Relaxed structures from a DFT study of an O vacancy near the interface of HfO2/SiO2 on Si(001) (model 2)

They can include metastable forms and reference structures, such as a clean host or a free molecule. Learned potentials proposed many of the starting structures, and made any amorphous part.

A periodic cell (H8Hf66O259Si244, charge +1, net moment 1 μB), relaxed in HSE06:
577
Lattice="10.8885 10.8885 0 -10.8885 10.8885 0 -0.2638 -0.329 39.0348" pbc="T T T"
O -2.935 7.979 0.206
O 7.946 7.965 0.214
O 2.733 8.066 0.272
O 2.727 18.96 0.279
O -8.225 13.45 0.377
O 2.672 13.463 0.367
Si 1.645 6.895 0.62
Si -1.868 9.169 0.57
Si 9.009 9.159 0.574
Si 1.642 17.784 0.615
Si -4.052 6.879 0.682
Si 6.831 6.865 0.691
Si 1.583 12.311 0.74
Si -3.53 12.507 0.656
Si 7.353 12.506 0.661
Si -1.917 14.319 0.746
Si -1.918 3.427 0.752
Si -7.054 9.187 0.757
Si 3.84 9.181 0.751
Si -9.315 12.311 0.794
Si -7.138 14.585 0.808
Si 3.748 14.599 0.818
Si -0.118 8.019 1.756
Si -0.121 18.905 1.756
Si -2.866 5.235 1.92
Si -5.422 13.395 1.871
Si 5.464 13.402 1.872
Si -2.865 16.118 1.927
Si -0.122 2.533 1.997
Si 2.668 10.72 2.046
Si -0.115 13.411 1.969
Si 2.622 5.304 2.072
Si -5.527 8.026 2.088
Si 5.361 8.021 2.091
Si -8.217 10.716 2.074
Si -2.799 10.749 2.053
Si 8.088 10.747 2.055
Si 2.613 16.197 2.078
Si -1.428 6.628 3.208
Si -1.429 17.514 3.21
Si 1.214 9.337 3.269
Si -6.789 12.081 3.328
Si 4.092 12.08 3.316
Si -4.198 14.796 3.332
Si 1.205 14.823 3.349
Si 6.691 14.802 3.33
Si 1.209 20.219 3.278
Si 1.211 3.944 3.358
Si 4.019 6.619 3.412
Si -4.194 9.424 3.404
Si 6.693 9.422 3.405
Si -1.369 12.026 3.393
Si 9.512 12.024 3.404
Si 4.018 17.511 3.41
Si -2.777 7.992 4.633
Si -8.222 13.454 4.642
Si 2.663 13.453 4.636
Si -2.778 18.879 4.635
Si -0.128 5.309 4.689
Si 2.598 8.003 4.665
Si -0.049 10.669 4.735
Si -2.793 13.432 4.665
Si 8.091 13.435 4.668
Si -5.527 16.13 4.735
Si 5.36 16.133 4.734
Si -0.13 16.191 4.686
Si 2.598 18.89 4.67
Si -0.052 21.555 4.741
Si -5.538 10.742 4.774
Si 5.344 10.744 4.768
Si -1.463 3.918 6.039
Si -4.143 6.634 6.019
Si 1.261 6.643 6.038
Si -9.563 12.071 6.021
Si 1.326 12.072 6.019
Si -1.464 14.805 6.04
Si -4.144 17.521 6.021
Si 1.261 17.525 6.037
Si -1.443 9.328 6.058
Si -6.931 9.353 6.054
Si 3.957 9.353 6.052
Si -4.145 12.102 6.067
Si 6.737 12.102 6.065
Si -6.902 14.791 6.073
Si 3.985 14.79 6.069
Si -1.445 20.214 6.062
Si -0.062 2.546 7.361
Si -2.812 5.278 7.403
Si 2.622 5.285 7.402
Si -5.537 7.98 7.375
Si -0.081 7.981 7.42
Si 5.351 7.98 7.374
Si -8.255 10.719 7.425
Si -2.805 10.712 7.403
Si 2.633 10.719 7.423
Si 8.08 10.713 7.402
Si -0.062 13.433 7.361
Si -5.509 13.45 7.424
Si 5.376 13.451 7.423
Si -2.812 16.166 7.404
Si 2.622 16.171 7.402
Si -0.081 18.865 7.419
Si 1.271 3.911 8.744
Si -4.175 9.333 8.738
Si 6.712 9.333 8.738
Si -1.429 12.085 8.734
Si 9.458 12.085 8.732
Si 1.272 14.797 8.745
Si -1.449 6.622 8.761
Si 3.992 6.639 8.766
Si 1.268 9.351 8.775
Si -6.87 12.072 8.75
Si 4.017 12.071 8.75
Si -4.157 14.822 8.787
Si 6.731 14.823 8.785
Si -1.449 17.509 8.763
Si 3.992 17.526 8.765
Si 1.268 20.237 8.774
Si -0.104 5.253 10.109
Si -2.813 7.98 10.111
Si 2.639 8.005 10.146
Si -5.524 10.695 10.09
Si -0.13 10.69 10.107
Si 5.363 10.695 10.091
Si -8.226 13.449 10.079
Si 2.662 13.448 10.081
Si -2.747 13.471 10.12
Si 8.14 13.471 10.118
Si -0.104 16.14 10.11
Si -5.536 16.174 10.135
Si 5.352 16.173 10.135
Si -2.814 18.868 10.112
Si 2.64 18.892 10.146
Si -0.131 21.576 10.104
Si -9.623 12.073 11.358
Si -4.124 12.058 11.379
Si 1.266 12.074 11.362
Si 6.764 12.058 11.379
Si -4.159 6.636 11.492
Si 1.23 6.621 11.452
Si -1.491 9.337 11.504
Si -6.867 9.372 11.501
Si 4.021 9.373 11.503
Si -6.874 14.785 11.48
Si 4.015 14.784 11.48
Si -4.16 17.524 11.493
Si 1.231 17.508 11.452
Si -1.491 20.225 11.503
Si -1.414 3.938 11.556
Si -1.413 14.826 11.558
Si 0.023 2.512 12.806
Si 2.603 5.27 12.783
Si -2.855 10.741 12.834
Si 8.033 10.741 12.834
Si -8.304 10.771 12.753
Si 2.585 10.771 12.755
Si -5.441 13.381 12.753
Si 0.025 13.402 12.81
Si 5.448 13.381 12.754
Si 2.603 16.158 12.783
Si -2.84 5.293 12.917
Si -0.146 7.942 12.851
Si -5.465 8.032 12.863
Si 5.421 8.03 12.865
Si -2.84 16.181 12.918
Si -0.147 18.83 12.85
Si 4.004 6.622 14.086
Si 1.261 9.357 14.084
Si -6.917 12.135 14.075
Si -1.395 12.065 14.107
Si 3.972 12.135 14.076
Si 9.493 12.066 14.107
Si 4.008 17.51 14.081
Si 1.26 20.246 14.081
Si 1.378 3.843 14.222
Si -4.156 14.697 14.227
Si 1.38 14.733 14.227
Si 6.734 14.697 14.228
Si -1.543 6.687 14.344
Si -4.223 9.477 14.31
Si 6.666 9.476 14.309
Si -1.543 17.575 14.345
Si -5.927 15.779 15.301
Si 4.964 15.782 15.301
Si -0.35 4.926 15.364
Si -8.077 8.168 15.35
Si 2.809 8.169 15.358
Si -0.237 10.534 15.429
Si -7.494 13.998 15.407
Si 3.399 13.999 15.409
Si -0.35 15.815 15.369
Si -0.236 21.422 15.428
Si -2.505 2.656 15.534
Si -6.012 10.537 15.525
Si 4.878 10.536 15.525
Si -2.506 13.544 15.533
Si -2.602 8.459 15.684
Si 8.286 8.459 15.683
O -1.461 3.855 15.897
O -7.017 9.294 15.89
O 3.873 9.295 15.891
O -1.462 14.743 15.895
O -1.354 9.465 16.004
O -1.355 20.354 16.004
O 2.09 7.472 16.642
H -10.475 11.168 16.608
H 0.412 11.169 16.609
O 2.094 18.349 16.629
H 5.265 5.24 16.718
O 0.43 5.353 16.708
H 5.268 16.134 16.717
O 0.418 16.242 16.721
O -2.831 12.779 16.938
O 8.058 12.78 16.94
O -5.828 11.282 16.976
O 5.067 11.28 16.975
O -7.09 13.593 16.978
O 3.807 13.594 16.98
O -3.311 8.318 17.179
O 7.577 8.318 17.179
Si 1.183 6.483 17.512
Si 1.184 17.374 17.509
Si -6.236 12.566 17.887
Si 4.656 12.563 17.887
O 0.021 7.367 18.203
O 0.032 18.274 18.196
Si -3.278 12.341 18.43
Si 7.614 12.34 18.433
O 2.117 5.63 18.534
O -3.301 10.703 18.512
O 7.591 10.702 18.513
O 2.117 16.525 18.535
Si -3.309 9.093 18.605
Si 7.578 9.092 18.605
O -4.802 12.941 18.59
O 6.088 12.936 18.595
O -6.989 7.419 19.07
O 3.913 7.395 19.074
O -7.294 12.375 19.133
O 3.592 12.361 19.125
O 4.124 9.932 19.389
O -6.752 9.951 19.395
O -4.571 8.544 19.498
O 6.317 8.544 19.501
O -2.018 8.57 19.455
O -2.245 12.912 19.549
O -2.021 19.453 19.456
O -2.239 2.02 19.55
Si -0.545 7.896 19.599
Si -0.538 18.794 19.594
Si 3.068 6.164 19.703
Si 3.068 17.068 19.701
Si -6.144 8.541 19.861
Si 4.744 8.529 19.862
Si -7.252 11.22 20.227
Si 3.629 11.206 20.218
O 4.158 5.129 20.255
O 0.561 8.777 20.309
O 4.166 16.044 20.255
O 0.561 19.678 20.31
O -0.906 17.484 20.545
O -0.414 3.783 20.587
O -0.913 6.592 20.559
O -0.41 14.666 20.585
O -4.123 16.673 20.745
Si -1.24 2.38 20.806
O -4.117 5.797 20.766
Si -1.24 13.265 20.801
O 2.025 6.562 20.91
O 2.023 17.462 20.908
O -0.153 1.14 21.004
O -8.655 10.78 20.961
O 2.226 10.769 20.953
O -0.161 12.017 20.99
Si -5.477 15.977 21.271
Si 5.41 15.996 21.282
O -6.652 8.367 21.413
O 4.235 8.356 21.415
O -6.292 11.571 21.462
O 4.592 11.559 21.45
Hf -2.641 17.613 21.629
Hf -2.632 6.721 21.662
Hf 1.962 8.502 21.71
O -5.305 14.434 21.677
O 5.574 14.45 21.678
Hf 1.971 19.402 21.705
Hf 0.239 5.235 21.819
O -3.891 10.493 21.8
O 6.997 10.492 21.799
Hf 0.236 16.132 21.806
Si -9.867 11.436 21.929
Si 1.012 11.425 21.917
O -2.104 2.427 22.188
O -2.096 13.312 22.189
O -1.799 8.671 22.299
O -1.809 19.567 22.294
Si -5.228 11.103 22.541
Si 5.655 11.101 22.532
O -4.085 7.943 22.619
O 6.796 7.933 22.599
Si -3.224 9.34 22.729
Si 7.648 9.333 22.73
O -10.194 10.017 22.702
O 0.689 10.013 22.703
O -1.727 16.343 22.744
O -1.713 5.447 22.77
O -5.821 5.745 22.798
O 5.073 5.727 22.788
O -9.239 12.48 22.945
O 1.638 12.481 22.921
O 0.577 7.343 22.979
O 0.574 18.238 22.974
O -0.015 3.742 23.102
O 2.035 5.012 23.14
O -0.021 14.654 23.104
O 2.04 15.904 23.131
O -7.98 8.181 23.515
O 2.907 8.175 23.52
O -4.873 12.372 23.506
O 6.01 12.368 23.494
Hf -5.974 7.737 23.618
Hf 4.907 7.729 23.604
O 5.309 9.951 23.646
Hf -5.502 14.459 23.609
Hf 5.389 14.451 23.611
O -5.575 9.954 23.654
Hf -1.788 3.329 23.916
Hf -1.787 14.219 23.913
Hf -0.478 8.833 24.03
Hf -0.492 19.725 24.002
Hf 1.603 3.193 24.15
Hf 1.606 14.077 24.125
O 7.959 9.934 24.202
O -2.901 9.96 24.189
O -3.702 3.985 24.276
O 3.675 13.717 24.33
O -3.706 14.871 24.285
O -7.209 13.738 24.353
Hf 1.973 6.549 24.471
Hf 1.972 17.441 24.457
O -1.909 7.701 24.968
O -1.906 18.581 24.952
O -0.145 2.417 25.228
O 3.837 6.551 25.17
O -0.135 13.305 25.209
O 3.819 17.469 25.194
O -4.735 7.516 25.27
O 6.156 7.53 25.25
Hf -4.216 11.312 25.259
Hf 6.637 11.301 25.261
O -2.624 12.756 25.274
O 8.249 12.752 25.266
O 0.673 5.217 25.389
O 0.044 10.232 25.436
O 0.665 16.136 25.379
O -0.002 21.139 25.408
O 0.672 7.815 25.616
O 0.681 18.736 25.616
O -1.791 4.485 25.911
O -5.665 15.27 25.899
O 5.219 15.282 25.859
O -1.783 15.377 25.914
Hf -0.903 6.333 26.131
O 2.033 14.225 26.148
Hf -0.905 17.228 26.129
O 2.03 3.306 26.181
O -5.056 12.855 26.227
O 5.819 12.872 26.187
Hf -1.109 0.85 26.305
Hf -1.072 11.726 26.299
Hf -3.718 3.615 26.396
Hf -3.345 8.579 26.384
Hf 7.557 8.589 26.36
O -5.176 10.033 26.43
O 5.662 10.057 26.445
Hf -6.962 13.663 26.448
Hf 3.92 13.664 26.425
Hf -3.705 14.498 26.401
O -2.678 10.52 26.587
O 8.178 10.529 26.591
Hf 5.219 6.329 26.731
Hf -5.695 6.316 26.754
Hf 0.218 3.701 27.049
Hf 0.228 14.607 27.034
Hf -9.736 9.43 27.084
O 3.085 8.787 27.226
Hf 1.188 9.408 27.164
O -7.577 11.827 27.18
O -7.839 8.86 27.308
O 3.341 11.896 27.287
O -4.038 5.248 27.528
O -1.899 7.577 27.465
O -4.015 16.141 27.519
O -1.859 18.518 27.451
O -1.158 2.327 27.707
O -1.129 13.212 27.69
O -4.586 7.806 27.815
O 6.352 7.793 27.793
O 0.074 0.065 27.878
O -0.202 5.53 27.882
O 0.092 10.955 27.886
O -0.178 16.459 27.878
Hf -6.345 10.144 28.117
Hf 4.461 10.149 28.135
O 3.874 6.195 28.234
O 3.836 17.127 28.244
O -3.589 13.728 28.32
O 7.239 13.708 28.314
O 3.874 14.433 28.33
O -7.119 14.324 28.401
O 0.75 7.984 28.478
O 0.775 18.987 28.508
O 1.092 2.708 28.594
O 1.121 13.64 28.553
O -4.404 10.14 29.088
O 6.442 10.146 29.068
Hf -8.069 12.561 29.075
O 2.325 10.001 29.209
Hf 2.912 12.827 29.192
Hf -0.97 7.114 29.295
Hf -8.149 7.72 29.255
Hf 2.722 7.712 29.265
O -8.486 10.388 29.288
O -6.204 11.812 29.316
Hf -0.948 18.063 29.292
Hf -0.387 1.386 29.486
Hf -3.733 4.512 29.521
O 4.6 11.741 29.453
Hf -0.345 12.27 29.456
Hf -3.683 15.412 29.518
O 4.476 8.594 29.602
O -6.435 8.654 29.622
O 8.61 11.66 29.642
Hf -4.235 12.195 29.559
Hf 6.599 12.181 29.575
O -2.241 11.659 29.663
O -2.029 5.452 29.765
Hf 6.44 8.191 29.819
O -2.015 16.406 29.771
Hf 4.198 4.845 29.918
Hf -4.464 8.164 29.854
O -4.963 6.061 29.98
O 5.935 6.053 29.951
Hf 4.135 15.7 30.026
O -2.34 8.428 30.076
O -2.307 19.379 30.066
O -5.241 14.134 30.238
O 5.642 14.104 30.262
O 2.688 5.957 30.48
O 1.532 12.138 30.497
O 2.712 16.965 30.512
O -9.3 12.313 30.665
O -0.365 10.472 30.81
O 10.538 10.578 30.82
O 2.902 14.195 30.824
O -0.174 6.436 31.009
O -0.381 13.746 31.044
O -0.141 17.364 30.992
O -0.497 2.805 31.131
O 1.86 8.201 31.093
O 1.847 19.188 31.064
Hf 1.65 10.186 31.192
Hf -9.21 10.267 31.242
Hf -2.348 10.32 31.26
Hf 8.53 10.351 31.276
O -3.022 14.707 31.343
O -3.072 3.836 31.375
O -3.884 12.027 31.501
O 7.02 12.016 31.508
Hf -1.227 4.734 31.596
Hf -1.165 15.633 31.566
O -4.101 9.199 31.671
O 6.796 9.195 31.659
Hf 1.385 13.633 32.035
O -7.485 10.402 32.136
O 3.383 10.377 32.08
O -5.98 15.654 32.089
O 4.953 15.676 32.137
Hf 1.189 2.669 32.217
Hf 1.555 17.47 32.249
Hf 1.547 6.514 32.251
Hf -4.745 13.791 32.296
Hf 6.126 13.787 32.324
O 0.768 4.581 32.505
O 0.816 15.507 32.465
O 5.363 7.446 32.602
O -5.529 7.475 32.644
O 1.155 11.652 32.915
O 4.677 12.519 32.855
O -6.215 12.558 32.864
O -9.775 11.554 33.032
Si 4.734 6.024 33.14
Si -4.69 8.774 33.137
Si 6.187 8.75 33.113
Si -6.145 6.046 33.176
O -2.023 10.356 33.227
O 8.853 10.365 33.24
O -1.894 5.369 33.314
Si 4.199 11.047 33.285
Si -6.658 11.085 33.324
O -1.866 16.273 33.269
O 3.172 6.245 33.354
O 3.175 17.154 33.355
O 0.572 7.56 33.6
O 0.587 18.526 33.599
O 5.334 9.972 33.735
O -5.516 10.016 33.763
O 7.407 8.437 34.139
O -3.468 8.445 34.153
O -4.318 14.232 34.155
O 6.543 14.234 34.184
Si 1.687 11.837 34.435
O 1.593 13.533 34.385
O 1.531 2.585 34.46
O -5.281 5.784 34.499
O 5.611 5.761 34.454
Si -9.191 11.776 34.531
Si -2.322 9.544 34.601
Si 8.539 9.54 34.605
O -7.672 11.293 34.615
O 3.177 11.268 34.563
Si -1.64 16.047 34.842
Si -1.662 5.149 34.886
O -0.69 14.722 34.999
O -0.717 3.816 35.05
Si 0.039 7.632 35.106
Si 0.038 18.552 35.102
Si -4.51 4.557 35.218
O -0.954 8.909 35.208
Si -4.49 15.443 35.188
O -0.978 19.81 35.222
O -0.87 6.37 35.546
Si 0.803 14.473 35.54
O -0.856 17.271 35.507
Si 0.764 3.555 35.613
O 0.775 11.307 35.64
O -3.031 4.982 35.709
O -3.011 15.882 35.663
O 1.615 4.879 35.813
O -2.967 10.391 35.834
O 7.877 10.377 35.837
O -10.064 11.241 35.753
O 1.626 15.81 35.778
O 1.335 7.525 36.108
O 1.326 18.444 36.114
O -5.399 15.158 36.486
O 5.46 15.154 36.506
Si 1.927 6.161 36.779
Si 1.923 17.073 36.77
O 0.696 2.642 36.934
O 0.731 13.563 36.866
O 3.543 6.159 36.956
Si 0.244 12.02 37.008
O 3.538 17.077 36.958
O -1.373 1.038 37.097
Si 0.224 1.093 37.076
O -1.352 11.958 37.104
Si 8.329 10.841 37.317
Si -2.529 10.86 37.316
Si 4.688 5.166 37.561
Si 4.677 16.081 37.569
O -3.755 11.562 38.132
O 7.116 11.556 38.139
O 1.136 5.893 38.178
O -1.895 9.636 38.19
O 8.966 9.617 38.187
O 1.134 16.791 38.169
O 0.875 11.351 38.324
H -1.799 3.477 38.402
O 5.757 6.034 38.403
O -5.125 6.059 38.39
O -10.068 11.324 38.407
H -1.809 14.379 38.395
O 3.954 4.072 38.469
O 3.942 15.008 38.497
H 4.205 9.444 38.577
H -6.697 9.458 38.583
